DFT results

compound; space group; case; method; formation energy [eV]
monoclinic K₆Si₂O₇; P2₁/c, No. 14; neutral interstitial H atom, 30-atom cell, from the pure elements; PET-OMat-S+D3(BJ) (machine-learned potential); 1.48
monoclinic Ti₂ZrPb₃O₉; Pm, No. 6; neutral Zr-on-Ti antisite (5-fold site), 30-atom cell, from the pure elements; r²SCAN; -0.75
trigonal SnSi₂C₃; P3m1, No. 156; neutral Si-site vacancy (site 2 of 2), 24-atom cell, from the pure elements; PW91; 6.24
orthorhombic AlGaNP; Pmm2, No. 25; neutral Al-site vacancy, 32-atom cell, from the pure elements; GGA-PBEsol; 3.63
rhombohedral ordered AlSe₀.₅S₀.₅; R3m, No. 160; neutral Se-on-S antisite (site 2 of 2), 32-atom cell, from the pure elements; MACE-MPA-0+D3(BJ) (machine-learned potential); 0.37
SbBN2; P-3m1; neutral N vacancy (next to 3 B), 32-atom cell, from the pure elements; rev-vdW-DF2; 6.10
wurtzite AlAs; P63mc; neutral Al vacancy, 48-atom cell, As-rich; PET-OMat-S (machine-learned potential); 2.96
triclinic In₄O₃Te₃; P1, No. 1; neutral interstitial H atom, 30-atom cell, from the pure elements; MACE-MPA-0 (machine-learned potential); -0.37